DFT results

We ran DFT (PBEsol) on W$_{2}$S$_{5}$O [I4/mmm] and found that its formation energy per atom is -0.35 eV/atom.
When InGe6Te8 [R-3] is calculated with rMS-RPBEl (remark: doubtful: it includes the strain energy of another functional's geometry), the formation energy per atom is -0.02 eV/atom.